Computed values

When tetragonal CaPd4Ga2 (space group P42/mnm) is calculated with r2SCAN, the DOS(EF) is 0.37 per eV per atom.